Calculations on a freestanding ZrO2 membrane with (100) faces and 2 cation layers, derived from the centrosymmetric Pbcn polymorph (clean slab, indexed to a 5.0 × 5.6 × 5.2 Å bulk cell) with r²SCAN+rVV10 (remark: not checked against measurements; the Pbcn crystal isn't quite a minimum; the film left that phase as it relaxed, and what it became depends on the search; the k-mesh can miss a band edge) yield an ionisation energy (mean of both faces) of 6.93 eV, an electron affinity (mean of both faces) of 2.38 eV and a calculated band gap (counting any surface states) of 4.55 eV.
Calculations on a substrate-free Hf0.5Zr0.5O2 film 4 cation layers thick, cut parallel to the (001) plane of the antipolar Pbca crystal (pristine surface, alternating planes of hafnium and zirconium, indexed using lattice parameters 10.0, 5.2 and 5.1 Å) with r²SCAN+rVV10 (remark: not checked against measurements; the k-mesh can miss a band edge) yield an ionisation energy (mean of both faces) of 7.08 eV, an electron affinity (mean of both faces) of 3.07 eV and a calculated band gap (counting any surface states) of 4.01 eV.
Calculations on an m-HfO2 (111) slab in vacuum (P21/c, 5 cation layers) (4 O replaced by 2 F apiece on each surface per 49 Å² cell) with r²SCAN+rVV10 (remark: the same calculation in HSE06 missed its lab check; the k-mesh can miss a band edge) yield an ionisation energy (from the bulk band edge, mean of both faces) of 9.96 eV.